Calculations on NdTeSe2O (space group P4/nmm, No. 129) with N12 yield a ΔE_f of -1.41 eV/atom. With SevenNet-l3i5 (machine-learned potential), we obtain for L12 CrNi3 (space group Pm-3m) a ΔE_f of -0.04 eV/atom. Calculations on TiGa3InSb5 (space group R3m, No. 160) with WC (remark: doubtful: it includes the strain energy of another functional's geometry) yield a ΔE_f of 0.01 eV/atom. With r²SCAN, we obtain for Mg2Ba2P2O (space group I4/mmm, No. 139) a ΔE_f of -1.60 eV/atom.